Calculated properties

At the PET-MAD-S 1.6 (machine-learned potential) level, trigonal MgScHf (space group P3m1, no. 156) (remark: without LO-TO splitting) shows a highest zone-center phonon of 224 cm⁻¹.